With r2SCAN+rVV10, we obtain for GaMe3 adsorbed on fluorinated α-Al2O3(0001), with 5.1 terminal F and 5.1 bridging F per nm² (coverage 0.73 per nm², intact) (remark: partly dissociated, with a bond stretched by over 18%; at best metastable, as a reacted form is lower in r2SCAN+rVV10; a bond of the surface opens) a shortest bond from adsorbate C to surface Al of 2.02 Å, a shortest bond from adsorbate Ga to surface F of 2.00 Å, a largest change in Ga-C bond length on adsorption of 0.447 Å and a largest change in C-H bond length on adsorption of 0.010 Å.